r2SCAN predicts that Ti2AsN (R3m) has a real part of the dielectric constant at a wavelength of 633 nm of 2.8 and an imaginary part of the dielectric constant at a wavelength of 633 nm of 21. r2SCAN predicts that Y3Mg3Rh2Pt (P-62m) has a real part of the dielectric constant at a wavelength of 633 nm of -5.5 and an imaginary part of the dielectric constant at a wavelength of 633 nm of 18. r2SCAN gives Sc3Hf2Al3 (Immm) a real part of the dielectric constant at a wavelength of 633 nm of 2.9 and an imaginary part of the dielectric constant at a wavelength of 633 nm of 26. r2SCAN predicts that NiRhIr (I4mm) has a real part of the dielectric constant at a wavelength of 633 nm of -27 and an imaginary part of the dielectric constant at a wavelength of 633 nm of 29.